Relaxed structures from a DFT study of an adlayer of CH3 on Al/Ru-terminated RuAl(110)

They can include metastable forms and reference structures, such as a clean host or a free molecule. Learned potentials proposed many of the starting structures, and made any amorphous part.

A slab (Al32C10H30Ru32), relaxed in rev-vdW-DF2 with the first 32 atoms held:
104
Lattice="10.3674 0 0 -3.4558 9.7744 0 0 0 22.5" pbc="T T F"
Ru 0.864 1.222 6
Al 3.456 1.222 6
Ru 6.048 1.222 6
Al 8.639 1.222 6
Al 0 3.665 6
Ru 2.592 3.665 6
Al 5.184 3.665 6
Ru 7.776 3.665 6
Ru -0.864 6.109 6
Al 1.728 6.109 6
Ru 4.32 6.109 6
Al 6.912 6.109 6
Al -1.728 8.553 6
Ru 0.864 8.553 6
Al 3.456 8.553 6
Ru 6.048 8.553 6
Al 0 0 8.116
Ru 2.592 0 8.116
Al 5.184 0 8.116
Ru 7.776 0 8.116
Ru -0.864 2.444 8.116
Al 1.728 2.444 8.116
Ru 4.32 2.444 8.116
Al 6.912 2.444 8.116
Al -1.728 4.887 8.116
Ru 0.864 4.887 8.116
Al 3.456 4.887 8.116
Ru 6.048 4.887 8.116
Ru -2.592 7.331 8.116
Al 0 7.331 8.116
Ru 2.592 7.331 8.116
Al 5.184 7.331 8.116
Ru 0.807 1.239 10.229
Ru 6.01 1.23 10.248
Al 8.594 1.168 10.25
Ru 7.802 3.645 10.164
Al 0.034 3.711 10.186
Ru 2.611 3.651 10.219
Al 5.217 3.688 10.228
Ru -0.874 6.129 10.173
Al 1.745 6.093 10.222
Ru 4.316 6.122 10.231
Al 6.894 6.076 10.151
Ru 0.888 8.523 10.226
Al 3.427 1.17 10.265
Ru 6.086 8.533 10.265
Al -1.689 8.625 10.251
Al 3.479 8.575 10.319
Al 1.751 2.406 12.246
Ru -0.807 2.575 12.237
Al -1.724 4.927 12.191
Al -0.082 7.373 12.213
Ru 4.3 2.54 12.287
Al 6.934 2.478 12.277
Al 3.495 4.85 12.267
Ru 7.751 7.289 12.305
Al 5.105 7.359 12.286
Al 1.742 9.717 12.274
Al -3.45 9.766 12.329
Ru 6.181 4.897 12.416
Ru 7.84 0.174 12.521
Ru 0.802 4.93 12.522
Ru 2.592 7.174 12.476
Ru 2.647 0.091 12.592
H -0.976 2.974 14.095
C 3.531 3.614 14.144
C -0.325 3.939 14.113
C 1.036 6.355 14.124
H 1.656 7.323 14.124
C 6.855 1.217 14.256
H 5.854 1.693 14.256
C 3.905 7.157 14.288
C 0.585 9.581 14.319
C 5.746 9.753 14.284
C 1.723 1.073 14.36
H 0.806 1.684 14.368
H 5.009 7.144 14.41
C -2.399 7.284 14.45
H 1.613 9.175 14.358
H 6.747 9.291 14.36
H 2.508 3.542 14.533
C 6.46 4.538 14.505
H 4.121 2.799 14.601
H 3.964 4.534 14.564
H 0.092 6.716 14.569
H -0.992 4.633 14.653
H 9.274 0.935 14.813
H 7.527 1.932 14.756
H 0.466 3.671 14.835
H 3.576 6.259 14.831
H -1.882 6.372 14.789
H 6.747 0.363 14.94
H 4.073 0.719 14.923
H 2.471 1.626 14.929
H 6.002 3.635 14.919
H 7.488 4.583 14.885
H 5.931 5.412 14.924
H 1.535 5.755 14.906
H 6.972 7.249 14.917
H 3.57 8.038 14.852
H -1.857 8.138 14.874
H -0.005 8.831 14.869
H 5.146 9.076 14.901
H 1.473 0.192 14.969

A slab (Al32C10H30Ru32), relaxed in rev-vdW-DF2 with the first 32 atoms held:
104
Lattice="10.3674 0 0 -3.4558 9.7744 0 0 0 22.5" pbc="T T F"
Ru 0.864 1.222 6
Al 3.456 1.222 6
Ru 6.048 1.222 6
Al 8.639 1.222 6
Al 0 3.665 6
Ru 2.592 3.665 6
Al 5.184 3.665 6
Ru 7.776 3.665 6
Ru -0.864 6.109 6
Al 1.728 6.109 6
Ru 4.32 6.109 6
Al 6.912 6.109 6
Al -1.728 8.553 6
Ru 0.864 8.553 6
Al 3.456 8.553 6
Ru 6.048 8.553 6
Al 0 0 8.116
Ru 2.592 0 8.116
Al 5.184 0 8.116
Ru 7.776 0 8.116
Ru -0.864 2.444 8.116
Al 1.728 2.444 8.116
Ru 4.32 2.444 8.116
Al 6.912 2.444 8.116
Al -1.728 4.887 8.116
Ru 0.864 4.887 8.116
Al 3.456 4.887 8.116
Ru 6.048 4.887 8.116
Ru -2.592 7.331 8.116
Al 0 7.331 8.116
Ru 2.592 7.331 8.116
Al 5.184 7.331 8.116
Ru 0.807 1.239 10.228
Ru 6.01 1.229 10.248
Ru 7.801 3.645 10.164
Al 0.032 3.711 10.186
Ru 2.609 3.65 10.218
Al 5.216 3.687 10.227
Ru -0.875 6.129 10.173
Al 1.744 6.093 10.222
Ru 4.315 6.122 10.231
Al 6.893 6.076 10.155
Ru 0.888 8.523 10.226
Al -1.687 8.626 10.248
Al 3.426 1.169 10.265
Al 8.594 1.169 10.25
Ru 6.086 8.533 10.266
Al 3.48 8.575 10.319
Al 1.75 2.405 12.246
Ru -0.808 2.576 12.238
Al -1.73 4.93 12.194
Al -0.078 7.372 12.212
Ru 4.299 2.54 12.287
Al 6.934 2.477 12.278
Al 3.49 4.848 12.266
Ru 7.757 7.297 12.303
Al 5.109 7.357 12.285
Al 1.742 9.716 12.274
Al -3.453 9.771 12.327
Ru 6.174 4.892 12.414
Ru 7.839 0.173 12.524
Ru 0.799 4.93 12.523
Ru 2.594 7.174 12.475
Ru 2.646 0.089 12.596
H -0.973 2.973 14.097
C 3.528 3.61 14.146
C -0.323 3.938 14.116
C 1.041 6.353 14.125
H 1.66 7.323 14.124
C 6.859 1.222 14.257
H 5.86 1.702 14.257
C 3.91 7.157 14.287
C 0.591 9.583 14.319
C 5.746 9.752 14.286
C 1.726 1.068 14.366
H 0.813 1.684 14.373
H 5.014 7.148 14.408
C -2.393 7.282 14.447
H 1.62 9.176 14.354
H 6.745 9.286 14.36
H 2.506 3.534 14.534
C 6.46 4.54 14.503
H 4.121 2.798 14.605
H 3.958 4.531 14.565
H 0.097 6.715 14.572
H -0.991 4.63 14.658
H 9.278 0.934 14.815
H 7.533 1.937 14.755
H 0.469 3.67 14.837
H 3.585 6.258 14.828
H -1.879 6.369 14.786
H 6.749 0.37 14.942
H 4.081 0.721 14.923
H 2.476 1.617 14.937
H 6.004 3.636 14.918
H 7.487 4.588 14.885
H 5.929 5.413 14.922
H 1.542 5.755 14.907
H 6.978 7.248 14.912
H 3.573 8.036 14.852
H -1.85 8.134 14.877
H 0.003 8.833 14.87
H 5.143 9.078 14.904
H 1.471 0.187 14.97

A slab (Al32C11H33Ru32), relaxed in rev-vdW-DF2 with the first 32 atoms held:
108
Lattice="10.3674 0 0 -3.4558 9.7744 0 0 0 22.5" pbc="T T F"
Ru 0.864 1.222 6
Al 3.456 1.222 6
Ru 6.048 1.222 6
Al 8.639 1.222 6
Al 0 3.665 6
Ru 2.592 3.665 6
Al 5.184 3.665 6
Ru 7.776 3.665 6
Ru -0.864 6.109 6
Al 1.728 6.109 6
Ru 4.32 6.109 6
Al 6.912 6.109 6
Al -1.728 8.553 6
Ru 0.864 8.553 6
Al 3.456 8.553 6
Ru 6.048 8.553 6
Al 0 0 8.116
Ru 2.592 0 8.116
Al 5.184 0 8.116
Ru 7.776 0 8.116
Ru -0.864 2.444 8.116
Al 1.728 2.444 8.116
Ru 4.32 2.444 8.116
Al 6.912 2.444 8.116
Al -1.728 4.887 8.116
Ru 0.864 4.887 8.116
Al 3.456 4.887 8.116
Ru 6.048 4.887 8.116
Ru -2.592 7.331 8.116
Al 0 7.331 8.116
Ru 2.592 7.331 8.116
Al 5.184 7.331 8.116
Al 3.46 1.22 10.216
Ru 6.067 1.211 10.197
Al 8.636 1.169 10.241
Ru 0.84 1.257 10.212
Al 0.001 3.716 10.243
Ru 2.605 3.669 10.211
Al 6.889 6.019 10.239
Al 1.702 6.101 10.225
Ru 4.311 6.111 10.194
Al 3.475 8.532 10.204
Ru 6.093 8.522 10.233
Al -1.68 8.621 10.238
Ru 0.87 8.55 10.195
Ru 7.821 3.598 10.254
Al 5.229 3.667 10.269
Ru -0.915 6.133 10.269
Al 0.094 0.027 12.245
Al 1.607 2.587 12.175
Al 3.613 4.83 12.167
Al 1.732 9.771 12.169
Al 6.827 2.422 12.27
Al 8.626 4.813 12.28
Al 5.168 7.258 12.291
Al -0.025 7.443 12.258
Ru 7.705 7.468 12.295
Ru 4.303 2.372 12.443
Ru 0.765 5.032 12.416
Ru 2.604 7.261 12.376
Ru 6.154 4.983 12.54
Ru 4.254 9.66 12.492
Ru 2.703 0.089 12.564
Ru 9.457 2.221 12.793
C 2.484 5.445 13.822
C 2.741 2.029 13.924
H 2.061 1.07 14.014
H 1.603 4.689 13.982
H 2.152 7.98 13.994
H 5.085 9.424 13.986
H 1.947 2.774 14.145
H 3.301 4.738 14.102
H -1.06 6.684 14.149
C 2.999 8.789 14.062
C 8.75 0.823 14.219
H 8.41 3.884 14.231
C -0.226 5.962 14.172
C 5.453 2.271 14.31
C 7.518 4.54 14.251
C 7.242 8.148 14.315
H 6.551 2.216 14.427
C 5.304 5.843 14.405
H 4.542 6.642 14.45
C -0.139 9.08 14.527
H -2.79 9.14 14.645
H 2.41 9.579 14.551
H 2.397 6.075 14.718
H 6.214 8.028 14.668
H 0.478 8.194 14.659
H 5.095 1.37 14.825
C -0.166 2.706 14.844
H -0.592 5.133 14.78
H 7.794 5.448 14.789
H 0.556 6.441 14.772
H 9.571 0.51 14.879
H 7.968 1.197 14.898
H 3.276 1.982 14.881
H 5.138 3.138 14.903
H 0.393 3.64 14.94
H 6.833 3.992 14.899
H 4.847 4.984 14.917
H -2.515 7.43 14.887
H 3.66 8.4 14.855
H 3.87 0.123 15.006
H 6.123 6.169 15.042
H -1.044 8.92 15.124
H 0.47 1.901 15.239
H 9.335 2.773 15.521

A slab (Al32C11H33Ru32), relaxed in rev-vdW-DF2 with the first 32 atoms held:
108
Lattice="10.3674 0 0 -3.4558 9.7744 0 0 0 22.5" pbc="T T F"
Ru 0.864 1.222 6
Al 3.456 1.222 6
Ru 6.048 1.222 6
Al 8.639 1.222 6
Al 0 3.665 6
Ru 2.592 3.665 6
Al 5.184 3.665 6
Ru 7.776 3.665 6
Ru -0.864 6.109 6
Al 1.728 6.109 6
Ru 4.32 6.109 6
Al 6.912 6.109 6
Al -1.728 8.553 6
Ru 0.864 8.553 6
Al 3.456 8.553 6
Ru 6.048 8.553 6
Al 0 0 8.116
Ru 2.592 0 8.116
Al 5.184 0 8.116
Ru 7.776 0 8.116
Ru -0.864 2.444 8.116
Al 1.728 2.444 8.116
Ru 4.32 2.444 8.116
Al 6.912 2.444 8.116
Al -1.728 4.887 8.116
Ru 0.864 4.887 8.116
Al 3.456 4.887 8.116
Ru 6.048 4.887 8.116
Ru -2.592 7.331 8.116
Al 0 7.331 8.116
Ru 2.592 7.331 8.116
Al 5.184 7.331 8.116
Al 3.46 1.205 10.21
Ru 6.059 1.231 10.188
Al 8.637 1.181 10.237
Ru 0.84 1.264 10.222
Ru 2.619 3.658 10.213
Al 6.87 6.025 10.245
Al 1.655 6.05 10.211
Ru 4.255 6.122 10.231
Ru 0.879 8.529 10.188
Ru 6.105 8.526 10.204
Al -1.67 8.618 10.249
Al 3.506 8.592 10.164
Ru 7.823 3.608 10.258
Al 0.013 3.727 10.282
Al 5.213 3.688 10.287
Ru -0.924 6.132 10.273
Al 0.108 0.004 12.234
Al 5.217 0.006 12.161
Al 1.609 2.596 12.196
Ru 2.637 7.369 12.174
Al 6.83 2.435 12.275
Al 3.482 4.805 12.3
Al 8.664 4.797 12.285
Al 5.214 7.297 12.264
Al -0.005 7.394 12.294
Ru 7.73 7.455 12.303
Ru 4.306 2.352 12.433
Ru 2.733 0.05 12.536
Ru 6.102 4.998 12.525
Ru 0.924 5.07 12.504
Ru 4.297 9.691 12.464
Ru 9.442 2.202 12.777
C 2.699 1.91 13.9
H 5.133 9.406 13.948
H 2.059 0.928 14.013
H 2.35 7.765 13.954
C 3.026 8.723 13.992
H 1.869 2.613 14.134
C 8.748 0.803 14.216
H 8.46 4.104 14.247
C 7.532 4.706 14.222
C -0.044 6.034 14.245
H -0.868 6.771 14.215
C 5.477 2.312 14.303
H 3.251 4.281 14.315
C 2.309 4.863 14.264
C 5.197 5.889 14.348
C 7.306 8.184 14.32
H 6.577 2.321 14.431
H 4.38 6.63 14.383
C -0.036 9.057 14.486
H 2.353 9.443 14.48
H 0.645 8.22 14.595
H -2.733 9.181 14.644
H 7.742 5.642 14.742
H 2.525 5.835 14.719
H 6.288 8.051 14.698
H 5.17 1.385 14.808
H 3.263 1.912 14.839
C -0.304 2.732 14.823
H -0.483 5.207 14.808
H 3.728 8.43 14.79
H 9.568 0.51 14.886
H 7.941 1.143 14.883
H 5.116 3.158 14.904
H 0.168 3.706 14.889
H 6.871 4.118 14.865
H 4.8 5.022 14.891
H 0.719 6.465 14.901
H -2.423 7.481 14.88
H 3.912 0.132 14.974
H 1.671 4.321 14.972
H 6 6.287 14.967
H -0.923 8.826 15.087
H 0.391 1.992 15.245
H 9.185 2.74 15.487

A slab (Al32C11H33Ru32), relaxed in rev-vdW-DF2 with the first 32 atoms held:
108
Lattice="10.3674 0 0 -3.4558 9.7744 0 0 0 22.5" pbc="T T F"
Ru 0.864 1.222 6
Al 3.456 1.222 6
Ru 6.048 1.222 6
Al 8.639 1.222 6
Al 0 3.665 6
Ru 2.592 3.665 6
Al 5.184 3.665 6
Ru 7.776 3.665 6
Ru -0.864 6.109 6
Al 1.728 6.109 6
Ru 4.32 6.109 6
Al 6.912 6.109 6
Al -1.728 8.553 6
Ru 0.864 8.553 6
Al 3.456 8.553 6
Ru 6.048 8.553 6
Al 0 0 8.116
Ru 2.592 0 8.116
Al 5.184 0 8.116
Ru 7.776 0 8.116
Ru -0.864 2.444 8.116
Al 1.728 2.444 8.116
Ru 4.32 2.444 8.116
Al 6.912 2.444 8.116
Al -1.728 4.887 8.116
Ru 0.864 4.887 8.116
Al 3.456 4.887 8.116
Ru 6.048 4.887 8.116
Ru -2.592 7.331 8.116
Al 0 7.331 8.116
Ru 2.592 7.331 8.116
Al 5.184 7.331 8.116
Al 3.462 1.196 10.146
Ru 0.878 1.231 10.223
Ru 6.038 1.219 10.246
Al 5.185 3.648 10.225
Ru 2.591 3.656 10.24
Ru 7.773 3.652 10.227
Ru -0.865 6.108 10.235
Al 1.738 6.096 10.231
Ru 4.327 6.11 10.193
Al 6.931 6.113 10.169
Al -1.703 8.547 10.241
Ru 0.895 8.531 10.19
Ru 6.057 8.554 10.225
Al 8.659 1.229 10.26
Al -0.003 3.654 10.281
Al 3.473 8.546 10.263
Al -1.702 4.832 12.25
Al 3.552 4.852 12.217
Al 0.001 7.388 12.236
Al -3.349 9.763 12.199
Ru 4.159 2.361 12.341
Al 1.609 2.486 12.297
Al 6.854 2.506 12.269
Ru 6.054 4.945 12.345
Al 5.142 7.378 12.269
Al 1.782 9.671 12.266
Ru 7.726 0.096 12.386
Ru 0.838 5.034 12.386
Ru 7.667 7.304 12.365
Ru -0.746 9.765 12.395
Ru 2.683 7.249 12.675
Ru 9.494 2.416 12.757
H 1.764 4.478 13.836
H 5.14 9.316 13.826
C 9.243 0.563 13.911
C 6.431 0.841 14.046
C 2.38 5.485 13.962
H 6.116 1.894 14.114
C -0.288 5.97 14.092
H -1.374 6.178 14.146
H 10.201 0.069 14.184
H 5.495 0.324 14.341
H 3.336 5.044 14.315
H 1.697 2.425 14.354
C 0.6 2.533 14.432
C 7.071 7.646 14.424
C 3.819 2.514 14.484
C 8.395 3.223 14.507
C 5.745 5.024 14.456
H 0.187 6.883 14.495
C -0.623 9.304 14.483
H 7.306 3.148 14.555
H 8.602 4.273 14.742
H 6.006 7.686 14.701
C 3.176 7.756 14.742
H -0.1 5.194 14.842
H 5.164 5.901 14.768
H 2.095 0.246 14.888
H 7.087 0.7 14.912
H 8.891 0.932 14.882
H 3.29 1.654 14.893
H 3.324 3.409 14.875
H 5.278 4.141 14.886
H 6.738 5.123 14.907
H 1.933 5.887 14.875
H 7.461 6.76 14.94
H -0.91 8.321 14.857
H -2.808 8.509 14.881
H 3.811 8.617 14.931
H 0.36 9.544 14.916
H 4.806 2.499 14.959
H 0.447 3.481 14.957
H 0.344 1.731 15.138
H 2.175 7.983 15.161
H 3.589 6.925 15.33
H 8.777 2.653 15.367

A slab (Al32C11H33Ru32), relaxed in rev-vdW-DF2 with the first 32 atoms held:
108
Lattice="10.3674 0 0 -3.4558 9.7744 0 0 0 22.5" pbc="T T F"
Ru 0.864 1.222 6
Al 3.456 1.222 6
Ru 6.048 1.222 6
Al 8.639 1.222 6
Al 0 3.665 6
Ru 2.592 3.665 6
Al 5.184 3.665 6
Ru 7.776 3.665 6
Ru -0.864 6.109 6
Al 1.728 6.109 6
Ru 4.32 6.109 6
Al 6.912 6.109 6
Al -1.728 8.553 6
Ru 0.864 8.553 6
Al 3.456 8.553 6
Ru 6.048 8.553 6
Al 0 0 8.116
Ru 2.592 0 8.116
Al 5.184 0 8.116
Ru 7.776 0 8.116
Ru -0.864 2.444 8.116
Al 1.728 2.444 8.116
Ru 4.32 2.444 8.116
Al 6.912 2.444 8.116
Al -1.728 4.887 8.116
Ru 0.864 4.887 8.116
Al 3.456 4.887 8.116
Ru 6.048 4.887 8.116
Ru -2.592 7.331 8.116
Al 0 7.331 8.116
Ru 2.592 7.331 8.116
Al 5.184 7.331 8.116
Al -0.007 3.626 10.11
Ru 0.924 1.207 10.202
Ru 6.093 1.205 10.203
Al 3.519 1.27 10.241
Al 8.707 1.283 10.217
Al 5.19 3.644 10.223
Ru 2.58 3.679 10.2
Ru 7.777 3.692 10.229
Ru -0.839 6.081 10.229
Ru 4.335 6.089 10.233
Al -1.773 8.49 10.23
Al 3.401 8.479 10.226
Al 6.919 6.143 10.291
Al 1.74 6.156 10.267
Ru 0.821 8.568 10.254
Ru 5.996 8.581 10.262
Al 3.308 4.946 12.208
Ru 2.549 0.029 12.293
Al 5.188 0.036 12.264
Al 0.009 0.06 12.267
Ru 7.726 0.068 12.254
Al 1.865 2.394 12.293
Al 6.993 2.428 12.263
Ru 0.764 4.704 12.32
Al 8.538 4.953 12.306
Al 0.009 7.218 12.302
Al 5.198 7.283 12.302
Ru -0.714 2.507 12.433
Ru 6.046 4.772 12.406
Ru -2.593 7.394 12.517
Ru 2.592 7.387 12.52
Ru 4.401 2.474 12.611
H 5.061 5.294 13.758
C 4.469 4.22 13.887
H 0.179 8.598 13.884
C 1.201 8.158 14.042
C 7.237 4.324 14.239
H 3.489 4.676 14.18
C 6.429 7.829 14.207
H 5.386 8.19 14.155
C 1.95 0.54 14.323
C 7.373 0.45 14.337
H 8.329 4.415 14.386
C -1.511 6.953 14.399
C -0.602 2.094 14.506
C 0.934 4.695 14.468
H -0.542 6.447 14.451
C 3.447 7.006 14.527
H 2.022 1.585 14.646
H 7.002 3.317 14.615
H 1.719 8.971 14.564
H 0.98 0.185 14.676
H 7.449 1.479 14.699
C 4.562 1.794 14.673
H 4.428 6.556 14.7
H 6.449 0.051 14.757
H 1.666 3.946 14.818
H 1.053 7.41 14.832
H 6.925 8.635 14.767
H 4.743 9.685 14.819
H 2.709 0.008 14.911
H 4.468 0.73 14.881
H 9.631 1.079 14.882
H 0.354 2.464 14.881
H 4.865 3.939 14.868
H -0.024 4.443 14.936
H 6.796 5.041 14.943
H 1.25 5.662 14.863
H 6.406 6.964 14.88
H -1.416 7.909 14.927
H 8.972 2.711 14.952
H -2.17 6.329 15.007
H 5.519 2.131 15.093
H 2.741 6.364 15.066
H 3.466 7.968 15.052
H 3.763 2.29 15.245

A slab (Al32C12H36Ru32), relaxed in rev-vdW-DF2 with the first 32 atoms held:
112
Lattice="10.3674 0 0 -3.4558 9.7744 0 0 0 22.5" pbc="T T F"
Ru 0.864 1.222 6
Al 3.456 1.222 6
Ru 6.048 1.222 6
Al 8.639 1.222 6
Al 0 3.665 6
Ru 2.592 3.665 6
Al 5.184 3.665 6
Ru 7.776 3.665 6
Ru -0.864 6.109 6
Al 1.728 6.109 6
Ru 4.32 6.109 6
Al 6.912 6.109 6
Al -1.728 8.553 6
Ru 0.864 8.553 6
Al 3.456 8.553 6
Ru 6.048 8.553 6
Al 0 0 8.116
Ru 2.592 0 8.116
Al 5.184 0 8.116
Ru 7.776 0 8.116
Ru -0.864 2.444 8.116
Al 1.728 2.444 8.116
Ru 4.32 2.444 8.116
Al 6.912 2.444 8.116
Al -1.728 4.887 8.116
Ru 0.864 4.887 8.116
Al 3.456 4.887 8.116
Ru 6.048 4.887 8.116
Ru -2.592 7.331 8.116
Al 0 7.331 8.116
Ru 2.592 7.331 8.116
Al 5.184 7.331 8.116
Ru 0.825 1.223 10.242
Al 3.416 1.194 10.232
Ru 6.009 1.223 10.241
Al 8.599 1.194 10.231
Al 0 3.669 10.216
Ru 2.59 3.663 10.169
Al 5.184 3.669 10.216
Ru 7.774 3.664 10.169
Ru -0.833 6.108 10.232
Al 1.761 6.129 10.246
Ru 4.351 6.108 10.232
Al 6.945 6.13 10.246
Ru 0.874 8.552 10.208
Ru 6.058 8.552 10.208
Al -1.72 8.556 10.282
Al 3.464 8.556 10.282
Al 1.741 2.491 12.231
Al 6.925 2.491 12.23
Al 3.435 4.832 12.223
Al 8.619 4.833 12.223
Al -0.013 7.442 12.24
Al 5.171 7.442 12.241
Al 1.763 9.659 12.261
Al 6.947 9.659 12.261
Ru 4.262 2.489 12.353
Ru 9.446 2.489 12.352
Ru 0.913 4.83 12.37
Ru 6.097 4.83 12.37
Ru 2.589 0.093 12.505
Ru 7.773 0.093 12.504
Ru 2.623 7.23 12.506
Ru 7.806 7.23 12.507
H 5.191 6.148 13.705
H 0.009 6.151 13.704
H 0.056 1.117 13.77
H 5.242 1.124 13.767
C -1.079 6.438 13.912
C 4.104 6.437 13.912
C 1.132 0.822 13.961
C 6.317 0.826 13.959
H 1.512 1.757 14.401
H 6.7 1.76 14.401
C 3.914 2.906 14.448
C 9.099 2.905 14.447
H -1.446 5.502 14.362
H 3.734 5.502 14.362
C 1.31 4.376 14.452
C 6.494 4.375 14.451
C -0.11 9.63 14.54
C 5.072 9.627 14.539
C 1.916 7.398 14.568
C 7.099 7.394 14.571
H 0.932 9.399 14.721
H 6.114 9.392 14.719
H 1.067 0.143 14.82
H 6.25 0.147 14.818
H 2.942 2.6 14.835
H 8.127 2.598 14.835
H 1.132 3.358 14.801
H 6.315 3.357 14.801
H -1.094 3.919 14.812
H 4.09 3.92 14.813
H 2.291 4.668 14.825
H 7.476 4.666 14.825
H -0.978 7.103 14.78
H 4.204 7.102 14.78
H 0.868 7.588 14.773
H 6.051 7.58 14.776
H -0.526 2.292 14.974
H 4.655 2.292 14.975
H 0.582 4.99 14.998
H 5.767 4.99 14.998
H -2.692 8.204 15.041
H 2.493 8.205 15.039
H -0.703 8.835 15.015
H 4.476 8.834 15.014
H 3.139 0.772 15.096
H 8.325 0.77 15.095
H 2.163 6.485 15.113
H 7.351 6.482 15.116

A slab (Al32C12H36Ru32), relaxed in rev-vdW-DF2 with the first 32 atoms held:
112
Lattice="10.3674 0 0 -3.4558 9.7744 0 0 0 22.5" pbc="T T F"
Ru 0.864 1.222 6
Al 3.456 1.222 6
Ru 6.048 1.222 6
Al 8.639 1.222 6
Al 0 3.665 6
Ru 2.592 3.665 6
Al 5.184 3.665 6
Ru 7.776 3.665 6
Ru -0.864 6.109 6
Al 1.728 6.109 6
Ru 4.32 6.109 6
Al 6.912 6.109 6
Al -1.728 8.553 6
Ru 0.864 8.553 6
Al 3.456 8.553 6
Ru 6.048 8.553 6
Al 0 0 8.116
Ru 2.592 0 8.116
Al 5.184 0 8.116
Ru 7.776 0 8.116
Ru -0.864 2.444 8.116
Al 1.728 2.444 8.116
Ru 4.32 2.444 8.116
Al 6.912 2.444 8.116
Al -1.728 4.887 8.116
Ru 0.864 4.887 8.116
Al 3.456 4.887 8.116
Ru 6.048 4.887 8.116
Ru -2.592 7.331 8.116
Al 0 7.331 8.116
Ru 2.592 7.331 8.116
Al 5.184 7.331 8.116
Ru 0.898 1.182 10.21
Ru 6.066 1.212 10.198
Al 3.47 1.262 10.238
Al 8.679 1.29 10.226
Al 5.134 3.609 10.195
Ru 2.559 3.689 10.246
Ru 7.728 3.712 10.238
Ru -0.83 6.069 10.21
Al 1.742 6.149 10.238
Ru 4.338 6.099 10.198
Al 6.951 6.177 10.226
Al 3.406 8.496 10.195
Ru 0.831 8.576 10.246
Ru 6 8.599 10.238
Al -0.028 3.624 10.296
Al -1.756 8.511 10.296
Al 5.175 0.024 12.205
Al 1.599 2.459 12.173
Ru 6.006 4.777 12.212
Al 3.447 4.911 12.205
Al -0.128 7.346 12.173
Ru 4.278 9.664 12.212
Al 6.96 2.354 12.272
Al -1.621 4.842 12.265
Al 5.232 7.242 12.273
Al -3.349 9.729 12.265
Ru 9.399 2.27 12.522
Ru 7.671 7.156 12.522
Ru 2.701 0.064 12.612
Ru 0.973 4.951 12.612
Ru 4.46 2.459 12.828
Ru 2.733 7.346 12.829
H 7.144 0.333 13.879
C 2.574 1.778 13.944
H 3.099 2.838 13.939
H 5.417 5.22 13.88
C 0.845 6.666 13.945
H 1.372 7.724 13.941
H 1.56 2.202 14.097
C 5.117 4.107 14.141
H -0.168 7.09 14.098
C 3.389 8.994 14.142
H 0.431 0.155 14.228
C 10 0.922 14.208
H -1.296 5.043 14.228
C 8.272 5.81 14.208
C 8.23 2.759 14.326
H 7.356 3.414 14.335
C 6.501 7.645 14.326
H 5.628 8.3 14.335
H 9.126 0.449 14.659
C 0.819 4.184 14.669
H 7.399 5.337 14.66
C -0.911 9.072 14.669
C 5.095 1.645 14.769
H 0.441 3.176 14.81
H 4.24 4.334 14.756
C 3.367 6.532 14.769
H -1.288 8.064 14.809
H 2.513 9.222 14.757
H 4.725 0.631 14.915
H 7.951 1.855 14.879
H 5.875 3.786 14.863
H 2.997 5.518 14.916
H 6.223 6.742 14.878
H 4.148 8.674 14.863
H 2.805 1.445 14.955
H 0.011 1.632 14.956
H 6.161 1.676 14.986
H 8.962 3.275 14.958
H 1.076 6.331 14.956
H -1.717 6.52 14.956
H 4.434 6.563 14.986
H 7.234 8.162 14.957
H 1.834 4.22 15.097
H 0.105 9.107 15.096
H 0.19 4.81 15.319
H -1.539 9.699 15.318
H 4.591 2.27 15.517
H 2.863 7.158 15.518
